| crystal | symmetry | theory | remark | net moment [μB/atom] | measured |
|---|---|---|---|---|---|
| orthorhombic CaFe2N3 | Cmc21 | r2SCAN | - | 0.00 | - |
| orthorhombic Fe2Ni4N | Cmmm | r2SCAN | - | 1.16 | - |
| cubic Zr3Pt4Sb4 | P-43m | r2SCAN | - | 0.00 | - |
| orthorhombic zirconium digermanide (ZrGe2) | Fddd | r2SCAN | - | 0.00 | - |
| monoclinic FeCuAsI | P21/c | r2SCAN+rVV10 | - | 0.00 | - |
| GeN | P63/mmc | r2SCAN | - | 0.00 | - |
| monoclinic molybdenum ferrite (Fe2MoO4) | C2/m | r2SCAN+U | the magnetic order is undecided | 0.14 | Fe2MoO4 (inverse spinel, Fd-3m): saturation moment per atom = 0.0257 μB (0 K) |
| CuB2O4 | I-42d | r2SCAN+U | the magnetic order is undecided | 0.10 | - |
| monoclinic ordered Sc0.5In0.5N | P2/m | r2SCAN | - | 0.00 | - |
| tetragonal Fe3RhAl4 | P4/mmm | r2SCAN | - | 0.00 | - |
| ZnGa2TiO6 | P63mc | r2SCAN | - | 0.00 | - |
| hexagonal Sc2WN4 | P-6m2 | r2SCAN | - | 0.00 | - |
| tetragonal Co4Zn5 | I4/mmm | r2SCAN | - | 0.70 | - |
| hexagonal LaAgMgSe3 | P63/mmc | r2SCAN+rVV10 | - | 0.00 | - |
| orthorhombic Zn3FeO4 | C222 | r2SCAN+U | - | 0.00 | - |
| triclinic ordered TlSbTe0.5SeS0.5 | P-1 | vdW-DF-cx | - | 0.00 | - |
| Ti4Si | Fmmm | r2SCAN | - | 0.03 | - |
| monoclinic NiAuTe | Cc | r2SCAN+rVV10 | - | 0.00 | - |
| UReO6 | P21/m | r2SCAN+rVV10 | - | 0.00 | - |
| hexagonal AuCrS2 | P63/mmc | r2SCAN | - | 0.00 | - |
| monoclinic CsTaS4 | Cm | r2SCAN | - | 0.00 | - |
| Fe3As | P63/mmc | r2SCAN | - | 2.04 | - |
| orthorhombic Cr2CoGa | Pmma | r2SCAN | the magnetic order is undecided | 0.00 | - |
| trigonal Y5B2 | P-3m1 | r2SCAN | the magnetic order is undecided | 0.27 | - |
| monoclinic Cu8Bi | C2/m | r2SCAN | - | 0.00 | - |
| orthorhombic Mn2IrO6 | Pbcn | r2SCAN+U | - | 0.56 | - |
| orthorhombic ErNi2Al5 | Immm | r2SCAN | 4f moments left out | 0.00 | - |
| orthorhombic BaGe2O4 | P212121 | r2SCAN | - | 0.00 | - |
| cubic Hf2C | Fd-3m | r2SCAN | - | 0.00 | - |
| monoclinic manganese molybdate (MnMoO4) | Cc | r2SCAN+U | - | 0.00 | - |
| Sn2O | P42/mcm | r2SCAN+rVV10 | - | 0.00 | - |
| trigonal Be2GeON2 | P3m1 | r2SCAN | - | 0.00 | - |